Simulation summary

Br3ClCs2I2Ta (Fmm2) was studied in DFT-PBEsol (remark: doubtful: a missing or small moment may come from starting with too little spin, or none), where its calculated electronic band gap equals 0.00 eV.
Within hybrid DFT (HSE06), a neutral vacant Ba site in BaMg2S3 (Immm) (30-site supercell) is found to have a calculated largest spacing between adjacent energy levels near the Fermi level of 3.202 eV, a calculated ε(lowest unoccupied) − ε(highest occupied) of 0.000 eV and a largest atomic spin magnetic moment of 0.241 μ_B.
KLaNb2O6 (I-42m) was studied in DFT-PBEsol, where its V/N equals 12.8 Å^3/atom.
Within MGGAC, the (101) face of As2CsRu2 (I4/mmm) (film thickness 11.6 Å) is found to have a work function Φ of 4.01 eV.
Within r2SCAN+rVV10, the (110) face of Ag4AuBa5 (P4/mmm) (film thickness 11.3 Å) is found to have a DOS within ~0.2 eV of E_F of 0.992 states/eV per atom.
A neutral Te vacancy (site 2 of 4) in NbW3Se4Te4 (Pm) (24-atom cell, from the pure elements) was studied in rVV10, where its formation enthalpy equals 2.49 eV.
The (001) face of BiZr8 (I4/mmm) (film thickness 6.3 Å) was studied in SOGGA (remark: doubtful: it includes the strain energy of another functional's geometry), where its surface formation energy equals 1.66 J m⁻².
CdI2-type Te2Zr was studied in DFT (LDA) (remark: doubtful), where its DOS within ~0.4 eV of E_F equals 0.318 states/eV per atom.
NbO8Ti2W (Pmmm) was studied in DFT (LDA), where its DOS within ~0.4 eV of E_F equals 0.551 states/eV per atom.
Within WC, a (110) film of Sr2MgAu (about 8 Å thick (on the ordered crystal's own axes)) (remark: doubtful) is found to have a DOS within ~0.2 eV of E_F of 0.903 states/eV per atom.
A neutral Zr vacancy in Sr2ZrAlO6 (Fm-3m) (40-atom cell) was studied in hybrid DFT (HSE06), where its DOS within ~0.4 eV of E_F equals 0.573 states/eV per atom.
Within HISS, OPoSr2 (P4/nmm) is found to have a calculated electronic band gap of 2.95 eV.